Simulation summary

Q: What does r²SCAN give for Ta on Hf's site near the interface of monoclinic HfO2(001) on amorphous SiO2 (1.0 Å into the monoclinic HfO2 from interface 2, at a site bonded to 7 O) (remark: one site in one model; one charge is only metastable; the same calculation in HSE06 missed its lab check)?
A: The CTL (0/-1) relative to the m-HfO2 VBM is 4.80 eV.